Calculated properties

4H-SiC in P63mc, N–Mg complex (N_{C}–Mg_{Si}), 4H polytype, charge 0, spin 1/2, on the hexagonal site of C and the quasi-cubic site of Si, about C1 symmetry, nucleus: Si with 4 C at 1.85 to 1.89 Å, 1.85 Å from the atom with the most spin by PBEsol on HSE06 geometries (remark: the isotropic part lacks core polarization) => isotropic ²⁹Si hyperfine coupling a 17.0 MHz, axial ²⁹Si hyperfine coupling b (A∥ = a + 2b) 0.36 MHz
Si-I, substitutional Bi, charge 0, spin 1/2, about Td symmetry, nucleus: Si with 4 Si at 2.36 Å, 6.67 Å from the atom with the most spin, mean of 4 alike by PBEsol on HSE06 geometries (remark: the cell is far too small for this state; the isotropic part lacks core polarization) => isotropic ²⁹Si hyperfine coupling a -5.64 MHz, axial ²⁹Si hyperfine coupling b (A∥ = a + 2b) -0.12 MHz